Calculations on La3Pt2ZnIn3 (No. 189) with DFT (r2SCAN) yield a wavelength of the reflectance dip of 430 nm and a minimum reflectance of the dip of 46 %.
Calculations on Ca2RhAl (No. 160) with r²SCAN+rVV10 yield an interband imaginary permittivity ε″ at 3 eV of 5.8 and an interband imaginary permittivity ε″ at 5 eV of 2.7.
Calculations on CaAu2F8 (No. 124) with DFT (r2SCAN) yield a ΔH_f of -2.07 eV atom⁻¹.
Calculations on Na3UNp2S6 (C2/m) with DFT (r2SCAN) yield an abs(m_spin) on U (SOC) of 2.36 μ_B and an abs(m_spin) on Np (SOC) of 3.50 μ_B.